Calculated properties

GGA-PBEsol gives the (11-20) surface of SiSn [P3m1] (6.4 Å film, hydrogen-capped) a theoretical band gap Eg of 1.40 eV.